Computed values

ordered PtSe1.5Te0.5 (P2/m), neutral missing selenium atom (VSe) (site 3 of 3), 24-atom cell, from the pure elements | optB88-vdW | formation energy: 2.04 eV
ordered In0.2Al0.8P (I-4), (100) face, 8.8 Å film | DFT-HSE06 | mean distance to the nearest neighbour: 2.303 Å | distance between the film's outermost nuclei: 8.667 Å | shortest distance between two atoms: 2.206 Å